First-principles data

crystal; symmetry; theory; remark; average electronic part of the relative permittivity; orientationally averaged refractive index in the long-wavelength limit
Al₃GaIn₂P₆; P3m1; DFT (PBE); doubtful; 9.318; 3.053